According to DFT (LDA), Li/Al co-substituted wurtzite ZnO with cation-site fractions of 8.33% Li and 8.33% Al (cell and ions relaxed to zero stress, single Zn40Li4Al4O48 SQS cell) (remark: not checked against measurements) has a static permittivity perpendicular to c (at fixed strain) of 9.04 and a static permittivity along c (at fixed strain) of 10.05.

According to DFT (LDA), Zn/Sn co-substituted wurtzite AlN with cation-site fractions of 25% Zn and 25% Sn (cell and ions relaxed to zero stress, single Al24Zn12Sn12N48 SQS cell) has a static permittivity perpendicular to c (at fixed strain) of 10.77 and a static permittivity along c (at fixed strain) of 12.31.

At the DFT-PBEsol level, wurtzite GaN doped with 33.3% Sc on the cation sites ((0001) film, +3% biaxial strain, one Ga32Sc16N48 SQS) (remark: not checked against measurements) shows a static permittivity perpendicular to c (at fixed strain) of 12.09 and a static permittivity along c (at fixed strain) of 16.96.

At the r2SCAN+rVV10 level, Li/B co-substituted wurtzite ZnO with cation-site fractions of 8.33% Li and 8.33% B (cell and ions relaxed to zero stress, single Zn40Li4B4O48 SQS cell) (remark: not checked against measurements) shows a static permittivity perpendicular to c (at fixed strain) of 9.55 and a static permittivity along c (at fixed strain) of 9.60.